First-principles data

When ordered Ge$_{0.25}$Si$_{0.75}$O$_{2}$ (C2, no. 5) (-1.5% [010] uniaxial strain, lateral dimensions fixed) is calculated with HSE06@PBE, the theoretical band gap is 6.75 eV.